{"formula": "the reaction Ni(tmeda)Cl2* → Ni(CH3N(CH3)CH2CHN(CH3)CH3)Cl2* + H* on Si-terminated NiSi2(111)", "case": "tmeda: tetramethylethylenediamine", "xc": "rev-vdW-DF2", "remark": "this method missed its lab check; a much lower path may exist; it probably has a faster way to split", "activation barrier from the adsorbed reactant [eV]": 2.66, "energy of the transition state relative to the gas-phase reactant [eV]": 1.07}
{"formula": "RuO(CH2CHCHCH2)* → Ru(CH2CHCHCH2)* + O* on Ru(10-11)", "xc": "rev-vdW-DF2", "remark": "this method missed its lab check", "activation barrier from the adsorbed reactant [eV]": 0.30}
{"formula": "the reaction SiH3OH* → SiH3* + OH* on Mo(321)", "xc": "r²SCAN+rVV10//rev-vdW-DF2", "remark": "the same calculation in rev-vdW-DF2 missed its lab check; it probably has a faster way to split", "activation barrier from the adsorbed reactant [eV]": 0.33, "energy of the transition state relative to the gas-phase reactant [eV]": -2.41}
{"formula": "fragmentation of adsorbed SiF3CH3 into CH3 and SiF3 adspecies on Si-terminated TaSi2(10-12)", "xc": "optB88-vdW//rev-vdW-DF2", "remark": "the same calculation in rev-vdW-DF2 missed its lab check", "activation barrier from the adsorbed reactant [eV]": 1.76, "energy of the transition state relative to the gas-phase reactant [eV]": 1.36}
{"formula": "elementary step SiH4* → SiH3* + H* on Cl-covered Rh(111) with 7.0 preadsorbed Cl atoms per nm²", "case": "surface cell area 1.01 nm²", "xc": "rev-vdW-DF2", "remark": "this method missed its lab check on clean surfaces' barriers; an adsorbed state may be short-lived; it may split as it lands", "activation barrier from the adsorbed reactant [eV]": 0.02}
{"formula": "PH2* → PH* + H* on the Al-terminated RuAl(100) surface", "xc": "rev-vdW-DF2", "remark": "this method missed its lab check; the saddle has no imaginary mode on a rigid slab", "activation barrier from the adsorbed reactant [eV]": 0.49}
{"formula": "surface reaction MoO(OH)Cl2_ads → MoOCl2_ads + OH_ads on tetragonal MoSi2(112), Si termination", "xc": "r²SCAN+rVV10//rev-vdW-DF2", "remark": "the same calculation in rev-vdW-DF2 missed its lab check", "activation barrier from the adsorbed reactant [eV]": 0.10}
{"formula": "TiHNF(ads) → TiNF(ads) + H(ads) on TiN(100) with mixed N/Ti termination", "xc": "RPBE//rev-vdW-DF2", "activation barrier from the adsorbed reactant [eV]": 1.66}
{"formula": "elementary step cyclo[CCHCHCHCH]* ⟶ cyclo[CCCHCHCH]* + H* on the Ni-terminated (100) facet of δ-Ni2Si in the cell setting b < a < c", "xc": "RPBE//rev-vdW-DF2", "activation barrier from the adsorbed reactant [eV]": 0.81}
{"formula": "H atom transfer from adsorbed CH2CHCHC to the Al-terminated θ-CuAl2(001) surface, leaving CHCHCHC*", "xc": "r²SCAN+rVV10//rev-vdW-DF2", "remark": "the same calculation in rev-vdW-DF2 missed its lab check", "activation barrier from the adsorbed reactant [eV]": 1.53}
{"formula": "Ir(CH2CHCH2)* → Ir(CH2CHCH)* + H* on Ir(111)", "xc": "rev-vdW-DF2", "remark": "this method missed its lab check", "activation barrier from the adsorbed reactant [eV]": 0.88}
{"formula": "fragmentation of adsorbed CHCCH into CHC and CH adspecies on Si-terminated CoSi2(111)", "xc": "RPBE//rev-vdW-DF2", "activation barrier from the adsorbed reactant [eV]": 1.36}
{"formula": "formation of MoOCl* and N* from MoONCl* on the Mo/N-terminated β-Mo2N(001) slab", "xc": "RPBE//rev-vdW-DF2", "activation barrier from the adsorbed reactant [eV]": 1.26}
{"formula": "the reaction W(CH3)6* → W(CH3)5* + CH3* on Si-terminated tetragonal WSi2(112)", "xc": "RPBE//rev-vdW-DF2", "remark": "the reactant is unbound in this method, so this means little", "activation barrier from the adsorbed reactant [eV]": 0.04}
{"formula": "the reaction CH3CHNCH3* → CH3CNCH3* + H* on Ni/Si-terminated NiSi(111)", "xc": "optB88-vdW//rev-vdW-DF2", "remark": "the same calculation in rev-vdW-DF2 missed its lab check", "activation barrier from the adsorbed reactant [eV]": 0.69, "energy of the transition state relative to the gas-phase reactant [eV]": -1.54}
{"formula": "reaction Ru(tmm)(CO)2* → Ru(tmm)(CO)* + CO* on Ru/Si-terminated CsCl-type RuSi(110)", "case": "tmm: trimethylenemethane", "xc": "optB88-vdW//rev-vdW-DF2", "remark": "the same calculation in rev-vdW-DF2 missed its lab check", "activation barrier from the adsorbed reactant [eV]": 0.33}
{"formula": "Ti(CH3)Cl3* → TiCl3* + CH3* step on the Al-terminated (110) facet of γ-TiAl", "xc": "rev-vdW-DF2", "remark": "this method missed its lab check", "activation barrier from the adsorbed reactant [eV]": 0.70, "energy of the transition state relative to the gas-phase reactant [eV]": -1.66}
{"formula": "reaction SiH3Cl* → SiH3* + Cl* on Si-terminated C54-TiSi2(111) precovered with 10.3 Cl per nm²", "case": "surface cell area 1.36 nm²", "xc": "RPBE//rev-vdW-DF2", "remark": "the surface itself rearranges; the layer rearranges into a lower form than its reference; the layer has a lower arrangement that the search missed; the barrier may be too high, as the path starts above the reactants' lowest state; counts from the reactant's rearranged layer; the top may be too high, as its layer is in a higher form than the reactant's; may include a further rebuilding of the surface; the reactant is unbound in this method, so this means little", "activation barrier from the adsorbed reactant [eV]": 3.22}
{"formula": "AlHCl* → AlH* + Cl* on Cu(111)", "xc": "r²SCAN+rVV10//rev-vdW-DF2", "remark": "the same calculation in rev-vdW-DF2 missed its lab check", "activation barrier from the adsorbed reactant [eV]": 0.48}
{"formula": "SiBrI3* → SiI3* + Br* on the Si-terminated NbSi2(10-12) surface", "xc": "RPBE//rev-vdW-DF2", "remark": "the path may rise further; it probably has a faster way to split; only an estimate, as no saddle converged; further bonds break past the saddle; the reactant is unbound in this method, so this means little", "activation barrier from the adsorbed reactant [eV]": 0.10}